Simulation summary

A nearest-neighbor C_O–Zn_Al pair in alpha-aluminium oxide (charge state -1, total spin 1, approximate point group C1) was studied in DD-PBE0 on HSE06 geometries (remark: such values missed their lab check; not corrected for spin contamination), where its axial ZFS DSS from the spin-spin interaction alone equals 20831 MHz and its magnitude of the spin-spin contribution to the fine-structure parameter E equals 192 MHz.